DFT results

[DFT-LDA] ZrS (space group P4/nmm), (100) surface, 5.4 Å film (remark: doubtful: the cell's symmetry or starting geometry may have kept it from a lower structure): density of states within about 0.2 eV of the Fermi energy = 1.030 states/eV per atom